First-principles data

wurtzite GaN [P6₃mc, no. 186], Ca_Ga–Mg_Ga pair, charge -1, spin 1/2, about Cs symmetry, nucleus: Ga with 4 N at 1.94 to 1.95 Å, 3.35 Å from the atom with the most spin
functional: HSE06
remark: the isotropic part lacks core polarization
isotropic hyperfine parameter a(⁶⁹Ga): -8.88 MHz
dipolar hyperfine coupling T(⁶⁹Ga) (A∥ = A_iso + 2T): 0.52 MHz

β-Ga₂O₃, point defect Re_Ga, charge +1, spin 3/2, on the Ga site with 6 O at a mean 2.00 Å, about Cs symmetry, nucleus: Ga with 6 O at 1.91 to 2.13 Å, 3.11 Å from the atom with the most spin, mean of 2 alike
functional: PBEsol on HSE06 geometries
remark: the isotropic part lacks core polarization
isotropic hyperfine parameter a(⁶⁹Ga): 71.9 MHz
dipolar hyperfine coupling T(⁶⁹Ga) (A∥ = A_iso + 2T): 1.41 MHz